Calculated properties

The (010) surface of BaTeI [Immm] (9.7 Å film) was studied in DFT-PBEsol, where its electron affinity equals 3.66 eV.

Within DFT-HSE06, the (001) facet of beta-FeBiO3 (slab thickness = 8.1 Å) (remark: not the ground state; doubtful) is found to have an electron affinity of 3.65 eV.

The (001) facet of pyrite-type SiN2 (slab thickness = 8.9 Å) was studied in DFT-r2SCAN, where its electron affinity equals 2.24 eV.

The (10-10) facet of Co2CdF6 [No. 162] (slab thickness = 13.4 Å) was studied in r²SCAN+rVV10 (remark: doubtful: the run may have ended in a false, metastable or unconverged electronic or spin state), where its electron affinity equals 3.99 eV.

The (11-20) surface of CsNiBr3 [P63/mmc] (11.1 Å film) was studied in DFT-PBEsol, where its electron affinity equals 4.77 eV.

The (010) surface of InGa4AsSb4 [Cm] (8.6 Å film) was studied in DFT-r2SCAN, where its electron affinity equals 3.88 eV.

Within DFT (LDA), the (11-20) surface of GaAl4P2As3 [R3m] (5.9 Å film) is found to have an electron affinity of 5.23 eV.

Within HSE06+D3, a sheet of MoW2S4Te2 [No. 8] (1 ML) (remark: doubtful) is found to have an electron affinity of 3.05 eV.